DFT results

crystal & symmetry & case & method & remark & result \\
\hline
Cr2La2C3 & C2/m, monoclinic & - & GGA-PBEsol & - & DOS within ~0.4 eV of E_F 0.682 states/eV per atom \\
M-type TaLuO4 & C2/c, monoclinic & Li substitutional on Ta (LiTa), sublattice concentration 1/4 & AK13 & - & net spin magnetization integrated over the cell 4.001 μB; highest spin moment of any atom 0.735 μB \\
CuPtFe & Imm2, orthorhombic & - & r2SCAN+rVV10 & - & DOS within ~0.4 eV of E_F 0.491 states/eV per atom; spin polarization near E_F -43.93 %; highest spin moment of any atom 3.276 μB \\
In2Ni4Ir2C & P4/mmm, tetragonal & neutral antisite In on the Ir sublattice (InIr), 36-atom simulation cell, with respect to the elemental phases & MS-PBEl & doubtful: it includes the strain energy of another functional's geometry & E_form 1.41 eV \\
Al4PAsSb2 & P3m1 & (11-20) surface, 4.1 Å film & r²SCAN & - & calculated lowest direct band-gap energy E_dir 2.166 eV \\
Mg2Sc6C & Fm-3m & neutral Mg vacancy, 36-atom cell & LDA & doubtful: the average over energy may be far from the value at the Fermi level itself, and can even change the other way & DOS within ~0.4 eV of E_F 1.245 states/eV per atom \\
Zr4Mg5 & - & thin (101)-oriented layer, approximately 8 Å in thickness, {103}-oriented in the parent tetragonal frame, indium in place of the outermost magnesium & r²SCAN & - & workfunction 3.92 eV \\
Al2GaP2Sb & I-4m2, tetragonal & (1 0 0) facet, thickness t = 6.0 Å & r2SCAN+SOC & - & γ_surf 0.83 J m⁻² \\
ordered Hg0.4Zn0.6Se0.2Te0.8 & R3m, rhombohedral & - & Stillinger-Weber (force field) & - & min. optical phonon freq. at Γ (imag. as negative) 25.45 cm^-1 \\
NbNaK2O4 & I-4, tetragonal & (1 0 0) facet, thickness t = 11.4 Å & GGA-PBEsol & - & mean nearest-neighbour distance 2.085 angstrom; film thickness t from the outermost nuclear positions 9.890 angstrom; separation of the closest pair of atoms 1.840 angstrom \\
CuMn4S8 & F-43m, cubic & (0 0 1) facet, thickness t = 9.2 Å & HSE & not the ground state; doubtful: it includes the strain energy of another functional's geometry & γ_surf 0.23 J m⁻² \\
ZnAgAu2Sc2Mg2 & P-4m2, tetragonal & - & rMS-RPBEl & - & DOS within ~0.4 eV of E_F 0.497 states/eV per atom \\
In2Sc3Mg & P-3m1, trigonal & - & PET-OMAD-S (machine-learned potential) & - & volume 21.7 Å³ per atom \\
SnTiMg2 & P4/mmm, tetragonal & - & r²SCAN & - & DOS within ~0.4 eV of E_F 0.591 states/eV per atom \\
W3B2 & P4/mbm, tetragonal & (1 0 1) facet, thickness t = 5.6 Å & r²SCAN & - & workfunction 4.18 eV \\
Co2Ni3As2 & Ibam & - & HSE & - & DOS within ~0.4 eV of E_F 0.460 states/eV per atom \\
Zn2Cd4MgTe7 & Imm2, orthorhombic & Al substitutional on Zn (AlZn) (site 1 of 2), sublattice concentration 1/4 & GGA-PBEsol & - & substitutional energy 0.98 eV \\
Al3Nb12Ti & Pmmm, orthorhombic & - & GGA-PBEsol & - & DOS within ~0.4 eV of E_F 1.131 states/eV per atom \\
PdCoO3 & R-3, rhombohedral & neutral native O interstitial (O_i), 40-atom simulation cell, with respect to the elemental phases & r²SCAN & - & E_form 2.50 eV \\
24R-SiC & R3m, rhombohedral & Ga substitutional on Si (GaSi) (site 3 of 8), 12.5% Ga doping & r2SCAN+D3(BJ)-ATM & doubtful & net spin magnetization integrated over the cell 0.292 μB; highest spin moment of any atom 0.177 μB \\
PbSnSTe & P21/m & (010) surface, 8.6 Å film & HSE12 & - & calculated VBM–CBM gap 1.68 eV \\
OsTe2 & - & thin (010)-oriented layer, thickness t ≈ 13 Å & LDA & - & workfunction 4.94 eV \\
PtAgBi6 & R-3 & (11-20) surface, 10.5 Å film & HSE & - & workfunction 4.16 eV \\
InScFr2Cl6 & Fm-3m, cubic & (1 1 0) facet, thickness t = 15.4 Å & r²SCAN & - & ionization energy 6.01 eV \\